Simulation summary

* otherwise saturated H/Si(001)-(2×1) surface, reaction SnH3* + H* → SnH2* + H2(g) (elimination from an adsorbed fragment; the group's H leaves with the other site's H) at the two atoms of one dimer (Ge-SnH3 and Ge-H), computational cell spanning 2.36 nm^2: r²SCAN+rVV10 H-H distance at the transition state (a bond that the reaction forms) 0.78 Å, saddle-point distance R(Sn···H) of the bond broken in the reaction 2.39 Å, saddle-point distance R(Ge···H) of the bond broken in the reaction 2.62 Å